* InGaZnO4 (amorphous, low density, 4.75 g/cm³), O atom (bonded to 2 In and 1 Ga at 1.85 to 2.12 Å), quenched sample no. 8, free of defects: r²SCAN (remark: such values missed their lab check; a learned potential made the glass) quadrupole coupling C_Q of ¹⁷O 5.11 MHz, field-gradient asymmetry η 0.56